Calculated properties

LiBaLa5Mo2Tc3O18 in P1, no. 1 by HSE => cell volume per atom 12.8 Å^3/atom